Computed values

According to DFT-PBEsol, the band of the bend of OH bonded to Hf and Si (one mode per cell) at the reacting site before the step O-HfCl3* + glycol → O-HfCl2(OCH2CH2OH)* + HCl (earlier: HfCl4 binds at O-H and loses Cl as HCl) on α-cristobalite SiO2(101) surface with 4.9 single silanol groups per nm² (1.6 nm² cell) (remark: not checked against measurements) has an IR intensity per cell from the dynamic dipole normal to the surface of 110 km/mol.